Simulation summary

4H-carborundum (P63mc), hydrogen–hydrogen complex (H_i–H_i), 4H polytype, charge -1, spin 1/2, about C1 symmetry, nucleus: H with 3 Si at 1.90 to 1.97 Å and 3 C at 2.00 to 2.12 Å, part of the defect and with the most spin by DD-PBE0 on HSE06 geometries (remark: this charge is never the stable one) => ¹H isotropic hyperfine coupling constant 955 MHz, ¹H dipolar hyperfine coupling T (A∥ = a_iso + 2T) -0.74 MHz, ∫(ρ↑ − ρ↓) dV over the atom's Voronoi cell 0.440 electrons
alpha-quartz silicon(IV) oxide (P3221), hydrogen–vacancy complex (H_i–V_O), charge 0, spin 1/2, about C1 symmetry, nucleus: H with 1 Si at 1.45 Å, part of the defect, 2.79 Å from the atom with the most spin by hybrid DFT (HSE06) (remark: this charge is never the stable one) => ¹H isotropic hyperfine coupling constant 1.11 MHz, ¹H dipolar hyperfine coupling T (A∥ = a_iso + 2T) 1.52 MHz, ∫(ρ↑ − ρ↓) dV over the atom's Voronoi cell 0.001 electrons
α-aluminium oxide (R-3c), hydrogen–vacancy complex (H_i–V_Al), charge 0, spin 1, about C1 symmetry, nucleus: H with 1 O at 0.98 Å, part of the defect, 3.22 Å from the atom with the most spin by r2SCAN on HSE06 geometries (remark: the ground state is unsure) => ¹H isotropic hyperfine coupling constant -0.13 MHz, ¹H dipolar hyperfine coupling T (A∥ = a_iso + 2T) 2.19 MHz, ∫(ρ↑ − ρ↓) dV over the atom's Voronoi cell 0.002 electrons
monoclinic hafnium dioxide (P21/c), hydrogen–hydrogen complex (H_i–H_i), charge +1, spin 1/2, about C1 symmetry, nucleus: H with 1 O at 0.98 Å and 1 Hf at 2.37 Å, part of the defect, 3.11 Å from the atom with the most spin by hybrid DFT (HSE06) (remark: this charge is never the stable one) => ¹H isotropic hyperfine coupling constant 0.41 MHz, ¹H dipolar hyperfine coupling T (A∥ = a_iso + 2T) 1.21 MHz, ∫(ρ↑ − ρ↓) dV over the atom's Voronoi cell 0.003 electrons